DFT results

* GeSnS2Se2 (Cm): r2SCAN+D3(BJ) (remark: doubtful) average electron effective mass 0.51 m₀
* SrZrO2Te (P4mm): PBEsol average electron effective mass 0.39 m₀
* MgSiPAs (Cc): PBEsol+SOC average electron effective mass 0.34 m₀
* Cd2Zn3SSe4 (R3m): r2SCAN+rVV10 average electron effective mass 0.12 m₀
* Na2Li2SrP2 (R-3m): SG4 average electron effective mass 0.38 m₀
* GePTe3 (R-3): r2SCAN+D3(BJ) (remark: doubtful: it relaxed to a cell whose proportions differ from the given one's by over 8%) average electron effective mass 0.33 m₀
* Ba3SiO (Imma): r²SCAN (remark: doubtful: the gap is so narrow that the bands may be inverted) average electron effective mass 0.19 m₀
* RbLi2ScAs2 (P-3m1): r²SCAN (remark: doubtful) average electron effective mass 1.01 m₀
* SrAl2P2 (R-3m): r2SCAN+SOC average electron effective mass 0.36 m₀
* Fr2K3I2Br3 (C2/m): HSE06 average electron effective mass 0.36 m₀
* Fr2AgYBr2Cl4 (I4/mmm): r²SCAN average electron effective mass 0.36 m₀
* Cd4MgTe5 (I-4m2): rev-vdW-DF2 average electron effective mass 0.07 m₀
* Ga4SeS3Te2 (Cm): r²SCAN (remark: doubtful) average electron effective mass 0.42 m₀
* In3PAsSb (C2221): HSE06 average electron effective mass 0.03 m₀
* SnSi4Ge5 (Imm2): vdW-DF3-opt1 (remark: doubtful: the gap is so narrow that the bands may be inverted) average electron effective mass 0.26 m₀
* Au4Se4Br3F (P1): r²SCAN average electron effective mass 0.39 m₀
* GaAl4As2Sb3 (I-4m2): TM average electron effective mass 0.29 m₀
* Sc2InAlN4 (R3m): AM05 average electron effective mass 0.43 m₀
* Cs2ZrBr5Cl (Cm): rMGGAC (remark: doubtful) average electron effective mass 2.42 m₀
* BaMg8As6 (R-3): LDA average electron effective mass 0.08 m₀
* BaSrSe2O6 (R-3): r²SCAN average electron effective mass 2.13 m₀
* Rb2BaMgSb2 (P-4m2): optB88-vdW average electron effective mass 0.13 m₀
* Na2CaSnSTe3 (Cm): HSE06 average electron effective mass 0.43 m₀
* SrAgPO4 (Cmcm): PBEsol average electron effective mass 0.42 m₀
* Fr6Se2IBr (P-6m2): HSE06 average electron effective mass 0.31 m₀
* CsLiZnTe2 (P3m1): r²SCAN average electron effective mass 0.17 m₀
* RbBe2F5 (C2): TASK average electron effective mass 0.62 m₀
* LiIn2BiI6 (R3): vdW-DF3-opt2 (remark: doubtful) average electron effective mass 1.93 m₀
* SrMg3SnN4 (Cm): WC average electron effective mass 0.17 m₀
* RbNaTeI6 (P312): r²SCAN (remark: doubtful: two programs disagree under PBEsol) average electron effective mass 1.56 m₀
* Sc2MoN4 (Fddd): r2SCAN+SOC average electron effective mass 0.41 m₀
* Cd7HgS8 (P3m1): r²SCAN average electron effective mass 0.14 m₀